DFT results

Calculations on Ba$_3$TiO$_5$ (I4/mcm, #140) (at 4 gigapascals) with DFT (PBE) yield a relative volume change of -5.203 %.

Calculations on CrWHfN$_3$ (P3m1, #156) with PET-OMat-S (machine-learned potential) (remark: not the ground state) yield a formation energy of -0.70 eV atom⁻¹.

With optB88-vdW, we obtain for VZrS$_2$Te$_2$ (P$\bar{6}$m2, #187) a near-Fermi-level density of states (DOS, window half-width ≈ 0.2 eV) of 0.900 states/eV per atom, a spin polarisation near the Fermi level of -26.86 % and a highest spin magnetic moment among all atomic sites of 0.828 Bohr magnetons.

With GFN1-xTB (tight binding), we obtain for CuPt-ordered Ga$_2$PAs (+2.4% axial strain along [0001] at fixed cross-section) an E$_{strain}$ of 4.841 meV/atom and an applied uniaxial stress (σ > 0 for tension) of 2.725 GPa.